GFN1-xTB (tight binding) run on ordered Si1.5Ge0.5C [I-4m2, #119], ε_biax = +3% in the (100) plane finished: density of states within about 0.2 eV of the Fermi level = 0.155 states/eV per atom
DFT-r2SCAN run on PdAgN2 [R-3m, #166], lattice fixed to that of PdAgO2 finished: density of states within about 0.2 eV of the Fermi level = 0.951 states/eV per atom, mean Fermi velocity = 2.326 10⁵ m/s, Drude plasma energy (mean over directions) = 3.553 eV, Drude plasma energy (in the basal plane) = 3.657 eV, Drude plasma energy (along c) = 3.336 eV, resistivity times mean free path, ρλ (mean over directions) = 10.12 10⁻¹⁶ Ω m²
BLYP run on Ti2WGe2Si4 [C222, #21] finished: density of states within about 0.2 eV of the Fermi level = 0.293 states/eV per atom
MS2 run on CuTiSn [P63mc, #186] finished: density of states within about 0.2 eV of the Fermi level = 0.523 states/eV per atom
MS1 run on WNbC [P-3m1] finished: density of states within about 0.2 eV of the Fermi level = 0.370 states/eV per atom
r2SCAN+D3(BJ)+SOC run on CaAl3Au4 [P4/mmm] finished: density of states within about 0.2 eV of the Fermi level = 0.305 states/eV per atom
SCAN+rVV10 run on MgLu3O [Pm-3m, #221] (remark: doubtful) finished: density of states within about 0.2 eV of the Fermi level = 0.436 states/eV per atom
vdW-DF-cx run on Ti3Ir2In3 [P-62m, #189] finished: density of states within about 0.2 eV of the Fermi level = 0.441 states/eV per atom